| Formula | Space group | System | Functional | Remark | Result | experiment |
|---|---|---|---|---|---|---|
| LaCu2Si2 | I4/mmm | - | r2SCAN | - | net magnetic moment 0.00 μB per atom | - |
| Al2Te3 | C2/m, #12 | spin polarization neglected | r²SCAN+rVV10 | - | formation energy -0.49 eV per atom | Al2Te3 (phase not stated): formation enthalpy -78 kcal/mol (298 K, combustion microbomb calorimetry) |
| Ta2AsTe2 | R-3m | - | PBEsol | - | net magnetic moment 0.00 μB per atom | - |
| CdAs | Pbca, #61 | (101) face | r2SCAN | perhaps lowered by a distortion | surface energy 0.52 J/m² | - |
| LiFe(SO4)F | C2/c | - | r²SCANh | - | volume 10.9 Å³ per atom | - |
| Mo2WMgSe6 | P-1, #2 | - | r²SCAN+rVV10 | - | formation energy -0.75 eV per atom | - |
| InGe3N3 | P-3, #147 | - | r2SCAN | - | density 5.59 g/cm³; energy above competing phases 172 meV/atom; cohesive energy 4.01 eV/atom; states at Fermi level 0.12 per eV per atom | - |
| CeSiC2 | I-42d, #122 | (110) face | r2SCAN | - | surface energy 1.35 J/m² | - |